First-principles data

Calculations on WCo4Al3 (I4/mmm, no. 139) with PET-OMat-S (machine-learned potential) yield a Hill shear modulus of 92.74 GPa, a VRH Young's modulus of 238.0 GPa, a C11 of 338.9 GPa, a C12 of 78.40 GPa, a C13 of 140.2 GPa and a C33 of 252.2 GPa.